Computed values

| compound | system | method | remark | Zn 1s binding energy shift without final-state effects, relative to the Zn average in the defect-free film [eV] | initial-state ΔBE(Zn 1s) vs. the same atom without the defect [eV] |
|---|---|---|---|---|---|
| amorphous indium-zinc oxide (1:2 In:Zn) | Zn atom (neighbours O at 1.86, 1.88 and 1.93 Å; nearest metal Zn at 2.86 Å; 2.34 Å from the defect) at an O vacancy (charge +2; the missing O was bonded to 2 In and 2 Zn; nearest metals Zn at 2.1 Å, Zn at 2.3 Å, In at 2.4 Å, In at 2.4 Å and Zn at 2.8 Å) | r²SCAN | not checked against measurements; a learned potential made the glass; includes a lasting rearrangement of the glass; without the cell's charged background, about 0.2 eV higher per unit of positive charge; with the core hole its sign may differ | 1.02 | 1.01 |
| amorphous indium-zinc oxide (1:5 In:Zn) | Zn atom (with a share of the trapped electrons; neighbours O at 1.97, 2.00 and 2.07 Å; nearest metal Zn at 2.51 Å; 1.81 Å from the defect) at an O vacancy (charge 0; the missing O was bonded to 4 Zn; nearest metals Zn at 1.6 Å, Zn at 1.8 Å, Zn at 1.8 Å, Zn at 2.2 Å and Zn at 2.7 Å) | r²SCAN | not checked against measurements; a learned potential made the glass; it may ionize in a larger cell; with the core hole its sign may differ | 0.63 | 0.79 |